[HSE06] monoclinic As4GaIn3 (space group P2/m), 1.5 GPa: V/N = 21.8 Å³ per atom